Calculated properties

According to r2SCAN, Al1 P1 Si1 (space group R3m) has a band gap's slope at 300 K of -0.31 meV/K, a band gap's zero point shift of -87 meV, a band gap's shift at 300 K of -143 meV, a band gap's change from 0 to 300 K of -56 meV and a mean electronic permittivity of 9.00.

At the HSE06 level, Al1 Ga1 Mn1 Se4 (space group I-4) shows an electronic permittivity of 5.75, a refractive index of 2.40, a birefringence of 0.027, a reflectance below the gap of 0.169 and an electronic polarisability of 25.3 Å³ per formula unit.

At the r2SCAN level, D019 Fe3Sn (space group P63/mmc) shows a vibrational free energy (50 K) of 31 meV/atom, a vibrational free energy (100 K) of 27 meV/atom, a vibrational free energy (200 K) of 9 meV/atom, a vibrational free energy (298 K) of -20 meV/atom, a vibrational free energy (600 K) of -152 meV/atom and a vibrational free energy (1000 K) of -387 meV/atom.

At the r2SCAN level, Sr2CaMoO6 (space group Pmmn) shows a largest Pockels coefficient of 0.00 pm/V, a largest n3r of 0.00 pm/V and a largest n3r over the permittivity along the field of 0.00 pm/V.